Simulation summary

* monoclinic ordered Hg0.2Zn0.8Se0.2Te0.8 [Cm], (010) face, 8.6 Å slab: r2SCAN+rVV10 calculated smallest valence-to-conduction band gap at the same k-point 1.936 eV
* trigonal TiPtSTe3 [P3m1]: r2SCAN+D3(BJ) near-Fermi-level density of states (DOS, window half-width ≈ 0.4 eV) 0.526 states/eV per atom, spin polarization near the Fermi level 29.09 %, largest local spin magnetic moment μ_spin 0.224 Bohr magnetons